Formula & System & Method & Remark & Result \\
\hline
glassy Ga$_2$O$_3$ & Ga atom (with a share of the trapped electrons; neighbours O at 1.86, 1.87 and 1.93 Å; nearest metal Ga at 2.39 Å; 2.81 Å from the defect) at interstitial H (charge -1; as a hydroxyl; nearest metals Ga at 2.5 Å, Ga at 2.5 Å, Ga at 2.8 Å, Ga at 3.0 Å and Ga at 3.0 Å) & r2SCAN ΔSCF & not checked against measurements; a learned potential made the glass; metals trap two of the electrons, and in HSE06 such forms are almost never as stable as charge +1; includes a lasting rearrangement of the glass; without the cell's charged background, about 0.2 eV higher per unit of positive charge & Ga 2p BE shift vs. mean Ga BE of the defect-free film -0.66 eV \\
In-Ga-Zn oxide (amorphous, 2:1:2 metal atomic ratio) & Ga atom (neighbours O at 1.78, 1.84, 1.85 and 1.86 Å; nearest metal Zn at 2.81 Å), no defects, quench #4 & r2SCAN ΔSCF & not checked against measurements; a learned potential made the glass & Ga 2p BE shift vs. mean Ga BE of the defect-free film -0.23 eV \\
InGaZnO$_4$ quenched into the amorphous state at 3 K ps⁻¹ & Ga atom (neighbours O at 1.84, 1.84, 1.86 and 1.90 Å; nearest metal Zn at 3.08 Å; 3.13 Å from the defect) at an O vacancy (charge +2; the missing O was bonded to 1 Ga and 2 Zn; nearest metals Ga at 2.0 Å, Zn at 2.1 Å, Zn at 2.7 Å, Ga at 3.1 Å and Ga at 3.1 Å) & HSE06 ΔSCF on r2SCAN geometries & not checked against measurements; a learned potential made the glass; the structure isn't a minimum in HSE06; includes a lasting rearrangement of the glass; without the cell's charged background, about 0.2 eV higher per unit of positive charge & Ga 2p BE shift vs. mean Ga BE of the defect-free film -0.46 eV \\
Al$_2$O$_3$ on (110)-oriented In$_{0.5}$Ga$_{0.5}$As & Ga atom (bonded to 1 O at 2.12 Å and 3 As at 2.42 to 2.57 Å; 1.0 Å into the In0.5Ga0.5As from the interface) in a stack & PBEsol ΔSCF on HSE06 geometries & atoms' shifts narrowly missed their lab check; one small model of the interface; the alloy is an ordered stand-in & Ga 2p CLS vs. mean BE inside In$_{0.5}$Ga$_{0.5}$As 0.45 eV; initial-state (IS) term of the Ga 2p core-level shift (CLS) with the mean line inside the In$_{0.5}$Ga$_{0.5}$As set to zero 0.17 eV; screening contribution to the Ga 2p binding energy shift relative to the average in the In$_{0.5}$Ga$_{0.5}$As interior 0.28 eV \\